Simulation summary

| Formula | Case | Method | Remark | Result |
|---|---|---|---|---|
| O-site Cl dopant in a-InGaZnO4 (270 K/ps quench) | O site originally coordinated by two Zn at 1.87 and 1.98 Å and two In at 2.08 and 2.22 Å | DFT-r2SCAN | a learned potential made the glass; not checked against measurements; one site in one model; includes a lasting rearrangement of the glass | O vacancy filling energy relative to ½Cl2 (q = 0 empty, q = +1 filled, EF at the CBM, negative if exothermic) -2.49 eV; O vacancy filling energy relative to ½Cl2 (q = +2 empty, q = +1 filled, EF at the CBM, negative if exothermic) -2.66 eV |
| N on O's site in amorphous In-Ga oxide (In:Ga = 3:1) | at an O site originally bonded to Ga at 1.97 Å, In at 2.12 Å, In at 2.19 Å, In at 2.32 Å | HISS | a learned potential made the glass; not checked against measurements, and a related check on crystals missed; one site in one model | O vacancy filling energy relative to ½N2 (q = +2 empty, q = -1 filled, EF at the CBM, negative if exothermic) 1.11 eV |